HfSiC2 [P3m1]
functional: PET-MAD-S 1.6 (machine-learned potential)
elastic constant C44: 35.44 GPa
Poisson's ratio (Hill average): 0.313

Zr3Si3N8 [R3], -1.2% biaxial strain in the (0001) plane
functional: HSE06@PBE
calculated smallest direct gap: 3.861 eV

TiSiO4 [Cmmm], ε_biax = +1.5% in the (001) plane
functional: HSEsol
calculated band gap: 2.59 eV

Bi2O2Te [I4/mmm]
functional: PBE
bulk modulus: 70 GPa

KSn2Cl5 [I4/mcm], at 4 GPa
functional: r²SCAN
static dielectric constant: 38.8

ScAgO3 [P6_3cm], at 4 GPa
functional: LDA
volume: 11.6 Å³/atom

Sc2AlGaAs4 [P4/mmm]
functional: PET-MAD-S 1.6 (machine-learned potential)
elastic constant C44: 24.61 GPa

LiSnH3 [P4mm]
functional: PBE
remark: doubtful: it relaxed to a cell whose proportions differ from the given one's by over 8%
electron effective mass: 0.30 m_e

MgSiN2 [R-3m]
functional: LDA
volume: 8.2 Å³/atom

Pb4SiIBr3 [P-43m]
functional: PET-OMat-S (machine-learned potential)
lowest optical phonon at the zone centre (negative if imaginary): -44.62 cm⁻¹

Pd3Ga2Sn2 [Cm]
functional: PBE
volume: 19.4 Å³/atom

Sn3Si4Ge7 [R3m], R3m-ordered, unlike-pair fraction 43%
functional: MACE-MPA-0 (machine-learned potential)
formation energy: 0.08 eV/atom